When Ti2CoAl8 (P4/mmm) is calculated with MACE-MPA-0 (machine-learned potential) (remark: without LO-TO splitting), the highest Γ-point phonon frequency is 368 1/cm.
We ran PBEsol on ZnCd3Te3S (Cm) (remark: without LO-TO splitting) and found that its highest Γ-point phonon frequency is 278 1/cm.
When VTe2 (P-3m1) is calculated with r2SCAN+rVV10 (remark: without LO-TO splitting), the highest Γ-point phonon frequency is 262 1/cm.
We ran PBEsol on CsCaH2F (P4/mmm) (remark: without LO-TO splitting) and found that its highest Γ-point phonon frequency is 1034 1/cm.
We ran SevenNet-0 (machine-learned potential) on CsKGa2Pb2 (P4mm) (remark: without LO-TO splitting) and found that its highest Γ-point phonon frequency is 121 1/cm.
We ran r²SCAN on HfZrNb2V4Ge4 (I4mm) (remark: without LO-TO splitting) and found that its highest Γ-point phonon frequency is 327 1/cm.
We ran HSEsol on Rb2Cu2HfS4 (C222) (+1.5% strain applied along the [001] axis) (remark: without LO-TO splitting) and found that its highest Γ-point phonon frequency is 396 1/cm.
When CdPb4SSe4 (I-4m2) is calculated with r²SCAN (remark: without LO-TO splitting), the highest Γ-point phonon frequency is 223 1/cm.
When Cu4Sn (I4/m) (-1.6% equibiaxial strain in (001)) is calculated with r²SCAN (remark: without LO-TO splitting), the highest Γ-point phonon frequency is 207 1/cm.
We ran Stillinger-Weber (force field) on Hg2ZnSeTe2 (Imm2) (at 1.5 gigapascals) (remark: without LO-TO splitting) and found that its highest Γ-point phonon frequency is 301 1/cm.
When CaCo2O6 (P-31m) is calculated with PBEsol (remark: without LO-TO splitting), the highest Γ-point phonon frequency is 671 1/cm.
We ran HSE06 on Heusler MnFe2Si (sheared by +3.6% between the [110] and [001] axes) (remark: doubtful: the cells may be in different spin or electronic states, so their differences needn't come from the stated change; without LO-TO splitting) and found that its highest Γ-point phonon frequency is 319 1/cm.
When In5AlN3P3 (P3m1) is calculated with HSE06 (remark: without LO-TO splitting), the highest Γ-point phonon frequency is 706 1/cm.
When CoNiAl2 (P4/mmm) is calculated with PBEsol (remark: without LO-TO splitting), the highest Γ-point phonon frequency is 375 1/cm.
When In5NP3As (Imm2) is calculated with r²SCAN (remark: without LO-TO splitting), the highest Γ-point phonon frequency is 400 1/cm.
We ran PBEsol on Hf3SiC (Pm-3m) (remark: without LO-TO splitting) and found that its highest Γ-point phonon frequency is 612 1/cm.